DFT results

1. wurtzite Al<sub>0.67</sub>Sc<sub>0.33</sub>N with 8.33% La on the cation sublattice, stress-free, one quasi-random Al28Sc16La4N48 cell, lowest unconstrained path found for polarization reversal in 48 formula units: r2SCAN+rVV10 (remark: not checked against measurements) transition-state energy for polarization switching, relative to the initial polar state 58.4 meV per formula unit
2. wurtzite-structure GaN containing 12.5 at.% calcium and 12.5 at.% titanium relative to total cations, stress-free, one quasi-random Ga36Ca6Ti6N48 cell, uniform polarization reversal through the layered hexagonal structure: DFT (r2SCAN) (remark: not checked against measurements) transition-state energy for polarization switching, relative to the initial polar state 310.0 meV per formula unit, ΔE(reversed − initial), same dopant site occupancy -2.0 meV per formula unit, P<sub>s</sub> = ΔP/2 along the c axis 123.8 μC/cm²
3. polar orthorhombic HfO<sub>2</sub> (space group Pca2₁), (001) film at -1% biaxial strain, uniform polarization reversal with the polar and spacer layers swapping roles: r2SCAN+rVV10 (remark: not checked against measurements) transition-state energy for polarization switching, relative to the initial polar state 89.5 meV per formula unit, P<sub>s</sub> = ΔP/2 along the c axis 57.2 μC/cm²
4. polar Pca2₁ ZrO<sub>2</sub> containing Sc on 6.25% of cation sites together with compensating O-site vacancies on 1.56% of O sites, stress-free, one quasi-random Zr30Sc2O63 cell, uniform polarization reversal with oxygen crossing the cation planes, through Pbcm: HSE06 on r2SCAN+rVV10 geometries (remark: not checked against measurements) transition-state energy for polarization switching, relative to the initial polar state 162.7 meV per formula unit
5. wurtzite AlN with La on 8.33% of the cation sites, stress-free, one quasi-random Al44La4N48 cell, lowest unconstrained path found for polarization reversal in 48 formula units: DFT (r2SCAN) (remark: not checked against measurements) transition-state energy for polarization switching, relative to the initial polar state 51.1 meV per formula unit
6. wurtzite AlN with 8.33% B on the cation sublattice, (0001) film at -2% biaxial strain, one quasi-random Al44B4N48 cell, lowest unconstrained path found for polarization reversal in 48 formula units: DFT (r2SCAN) (remark: not checked against measurements) transition-state energy for polarization switching, relative to the initial polar state 87.5 meV per formula unit
7. polar Pca2₁ Hf<sub>0.5</sub>Zr<sub>0.5</sub>O<sub>2</sub> containing Cr on 6.25% of cation sites together with compensating O-site vacancies on 1.56% of O sites, stress-free, one quasi-random Hf15Zr15Cr2O63 cell, lowest unconstrained path found for polarization reversal in 32 formula units: r2SCAN+rVV10 (remark: not checked against measurements; the saddle is unconfirmed) transition-state energy for polarization switching, relative to the initial polar state 40.1 meV per formula unit
8. wurtzite Al<sub>0.67</sub>Sc<sub>0.33</sub>N with 16.7% Y on the cation sublattice, stress-free, one quasi-random Al24Sc16Y8N48 cell, uniform polarization reversal through the layered hexagonal structure: r2SCAN+rVV10 (remark: not checked against measurements) transition-state energy for polarization switching, relative to the initial polar state 89.4 meV per formula unit, ΔE(reversed − initial), same dopant site occupancy -0.7 meV per formula unit
9. polar Pca2₁ ZrO<sub>2</sub> containing Gd on 6.25% of cation sites together with compensating O-site vacancies on 1.56% of O sites, (001) film at +1% biaxial strain, one quasi-random Zr30Gd2O63 cell, uniform polarization reversal through the tetragonal structure: HSE06 on r2SCAN+rVV10 geometries (remark: not checked against measurements) transition-state energy for polarization switching, relative to the initial polar state 25.3 meV per formula unit
10. wurtzite AlN with 33.3% Gd on the cation sublattice, (0001) film at 0% biaxial strain, one quasi-random Al32Gd16N48 cell, lowest unconstrained path found for polarization reversal in 48 formula units: DFT (LDA) (remark: not checked against measurements) transition-state energy for polarization switching, relative to the initial polar state 29.7 meV per formula unit
11. polar orthorhombic (Pca21) ZrO2 with Sr on 3.12% of the cation sites and compensating vacancies on 1.56% of the O sites, (111) film at -2% biaxial strain, one quasi-random Zr31SrO63 cell, lowest unconstrained path found for polarization reversal in 32 formula units: HSE06 on r2SCAN+rVV10 geometries (remark: not checked against measurements) transition-state energy for polarization switching, relative to the initial polar state 28.6 meV per formula unit
12. polar orthorhombic (Pca21) Hf0.5Zr0.5O2 with In on 12.5% of the cation sites and compensating vacancies on 3.12% of the O sites, stress-free, one quasi-random Hf14Zr14In4O62 cell, lowest unconstrained path found for polarization reversal in 32 formula units: HSE06 on r2SCAN+rVV10 geometries (remark: not checked against measurements) transition-state energy for polarization switching, relative to the initial polar state 23.3 meV per formula unit
13. polar orthorhombic ZrO<sub>2</sub> with Ge substituting for 3.12% of the cations, stress-free, one quasi-random Zr31GeO64 cell, uniform polarization reversal with oxygen crossing the cation planes, through Pbcm: DFT (r2SCAN) (remark: not checked against measurements) transition-state energy for polarization switching, relative to the initial polar state 149.5 meV per formula unit, ΔE(reversed − initial), same dopant site occupancy 0.1 meV per formula unit, P<sub>s</sub> = ΔP/2 along the c axis 72.8 μC/cm²
14. Gd,Ge-codoped polar orthorhombic (Pca2_1) ZrO<sub>2</sub> with Gd on 6.25% and Ge on 3.12% of the cation sites and compensating vacancies on 1.56% of the O sites, stress-free, one quasi-random Zr29Gd2GeO63 cell, uniform polarization reversal through the tetragonal structure: HSE06 on r2SCAN+rVV10 geometries (remark: not checked against measurements; probably an upper bound) transition-state energy for polarization switching, relative to the initial polar state 29.5 meV per formula unit
15. polar orthorhombic (Pca21) Hf0.5Zr0.5O2 with Gd on 6.25% of the cation sites and compensating vacancies on 1.56% of the O sites, (001) film at -2% biaxial strain, one quasi-random Hf15Zr15Gd2O63 cell, uniform polarization reversal with oxygen crossing the cation planes, through Pbcm: DFT (PBEsol) (remark: not checked against measurements) transition-state energy for polarization switching, relative to the initial polar state 132.6 meV per formula unit, ΔE(reversed − initial), same dopant site occupancy 2.7 meV per formula unit, P<sub>s</sub> = ΔP/2 along the c axis 65.6 μC/cm²
16. Ge-doped wurtzite Al<sub>0.67</sub>Sc<sub>0.33</sub>N with Ge on 6.25% of cation sites and charge-compensating vacancies on 2.08% of cation sites, stress-free, one quasi-random Al28Sc16Ge3N48 cell, uniform polarization reversal through the layered hexagonal structure: r2SCAN+rVV10 (remark: not checked against measurements) transition-state energy for polarization switching, relative to the initial polar state 102.6 meV per formula unit, ΔE(reversed − initial), same dopant site occupancy -1.2 meV per formula unit, P<sub>s</sub> = ΔP/2 along the c axis 108.7 μC/cm²